DFT results

SrAcAlTiO6 (F-43m, #216)
functional: HSE06
formation energy per atom: -3.35 eV/atom